DFT results

Calculations on Mg7Sn (space group P-6m2) with PBE (remark: doubtful: it includes the strain energy of another functional's geometry) yield a ΔEf of 0.0 eV atom⁻¹.
Calculations on half-Heusler TiNiGe (space group F-43m) with PBEsol yield an elastic stiffness c44 of 99.96 GPa.
Calculations on ScGaAl2N4 (space group P3m1) with PBEsol yield an electron effective mass m* of 0.94 m₀.
Calculations on Tl6BiSbO6 (space group Cm) with PBE yield a V/N of 25 Å³ per atom.